- ordered In0.75Al0.25P0.25Sb0.75 (R3m, no. 160), fixed Ga3AlPSb3 cell: r2SCAN+D3(BJ)-ATM D(E) averaged from about 0.2 eV below to about 0.2 eV above E_F 0.021 states/eV per atom
- HfPt2Ga (P6_3/mmc, no. 194): HISS D(E) averaged from about 0.2 eV below to about 0.2 eV above E_F 0.266 states/eV per atom
- AgAl4 (R-3m, no. 166), +1% [11-20] uniaxial strain: DFT-HSE06 (remark: doubtful) D(E) averaged from about 0.2 eV below to about 0.2 eV above E_F 0.264 states/eV per atom
- MgCdInBi (Pmmm, no. 47), -1.6% [001] uniaxial strain: DFT-HSE06 D(E) averaged from about 0.2 eV below to about 0.2 eV above E_F 0.344 states/eV per atom, average Fermi velocity 9.999 10⁵ m/s
- LaRu2SiAs (I4mm): BLYP D(E) averaged from about 0.2 eV below to about 0.2 eV above E_F 0.486 states/eV per atom
- Mn2Ge (P6_3/mmc, no. 194), +4.5% shear, axes [0001] and [11-20]: DFT-r2SCAN D(E) averaged from about 0.2 eV below to about 0.2 eV above E_F 0.498 states/eV per atom, spin polarization near E_F -22.73 %, maximum atom-resolved spin moment 3.458 μB, total energy per atom referenced to zero strain 4.720 meV/atom, shearing stress (τ) 2.451 GPa
- LaCoNiP2 (I-4m2, no. 119), biaxially strained by +2% in the (001) plane, cell otherwise fixed: DFT-r2SCAN D(E) averaged from about 0.2 eV below to about 0.2 eV above E_F 0.437 states/eV per atom, spin polarization near E_F 4.72 %, maximum atom-resolved spin moment 1.311 μB, total energy per atom referenced to zero strain 11.20 meV/atom, average in-plane normal stress (+ tensile, − compressive) 5.346 GPa
- Zr2MoMg (P4/mmm, no. 123): WC D(E) averaged from about 0.2 eV below to about 0.2 eV above E_F 0.968 states/eV per atom, average Fermi velocity 3.174 10⁵ m/s
- Ag3Pt5 (Amm2, no. 38): DFT-r2SCAN (remark: doubtful) D(E) averaged from about 0.2 eV below to about 0.2 eV above E_F 0.676 states/eV per atom
- VPdSi (P6_3mc, no. 186), fixed VCoSi cell: vdW-DF-cx D(E) averaged from about 0.2 eV below to about 0.2 eV above E_F 1.044 states/eV per atom
- AuB (I4/mmm, no. 139): TPSS D(E) averaged from about 0.2 eV below to about 0.2 eV above E_F 0.262 states/eV per atom, average Fermi velocity 10.19 10⁵ m/s
- Cu2Al (P4/nmm, no. 129): PBEsol+SOC D(E) averaged from about 0.2 eV below to about 0.2 eV above E_F 0.374 states/eV per atom
- IrPt2Cu (Pmmm, no. 47): DFT-HSE06 D(E) averaged from about 0.2 eV below to about 0.2 eV above E_F 0.714 states/eV per atom, average Fermi velocity 3.757 10⁵ m/s
- Zr3S4Te2 (P3m1, no. 156): MVS D(E) averaged from about 0.2 eV below to about 0.2 eV above E_F 0.153 states/eV per atom
- TaHfSi2P2 (P4mm, no. 99), fixed TaNbSi2P2 cell: AM05 D(E) averaged from about 0.2 eV below to about 0.2 eV above E_F 0.200 states/eV per atom
- LaY2Sn (P4mm): DFT-r2SCAN D(E) averaged from about 0.2 eV below to about 0.2 eV above E_F 0.862 states/eV per atom, average Fermi velocity 3.076 10⁵ m/s, shear modulus (VRH average) 26.34 GPa, Young's modulus E in the Hill approximation 67.03 GPa, direction-averaged Drude plasma frequency 3.002 eV, orientation-averaged ρλ product 21.11 10⁻¹⁶ Ω m²
- MgTiAu2 (P6_3/mmc, no. 194): DFT-r2SCAN D(E) averaged from about 0.2 eV below to about 0.2 eV above E_F 0.534 states/eV per atom
- AgAl (Pmma, no. 51): vdW-DF3-opt1 D(E) averaged from about 0.2 eV below to about 0.2 eV above E_F 0.211 states/eV per atom, average Fermi velocity 9.074 10⁵ m/s
- Nb4RuMo3 (P4/mmm, no. 123): N12 D(E) averaged from about 0.2 eV below to about 0.2 eV above E_F 0.639 states/eV per atom
- ZnPtSb (F-43m): DFT-PBEsol D(E) averaged from about 0.2 eV below to about 0.2 eV above E_F 0.338 states/eV per atom, average Fermi velocity 9.383 10⁵ m/s, direction-averaged Drude plasma frequency 6.531 eV, orientation-averaged ρλ product 11.61 10⁻¹⁶ Ω m²
- NbVC (P2_1/m, no. 11): DFT (LDA) D(E) averaged from about 0.2 eV below to about 0.2 eV above E_F 0.618 states/eV per atom
- Cr3MnGa2 (P4mm, no. 99): rSCAN D(E) averaged from about 0.2 eV below to about 0.2 eV above E_F 0.677 states/eV per atom
- ordered Si0.5Ge0.25Sn0.25 (P3m1, no. 156): DFT (LDA) D(E) averaged from about 0.2 eV below to about 0.2 eV above E_F 0.029 states/eV per atom
- L21 CrCo2Al: DFT (LDA) D(E) averaged from about 0.2 eV below to about 0.2 eV above E_F 1.071 states/eV per atom, average Fermi velocity 1.201 10⁵ m/s, spin polarization near E_F 97.14 %, maximum atom-resolved spin moment 1.391 μB